First-principles data

## MoCl₅ on the clean, siloxane-closed (0001) surface of α-quartz SiO₂, undissociated, 0.70 molecules/nm²
r²SCAN+rVV10 results
shortest adsorbate-surface Mo(ads)···O(surf) contact (non-bonded): 3.56 angstrom
largest Mo-Cl bond length change, adsorbed minus free molecule: 0.050 angstrom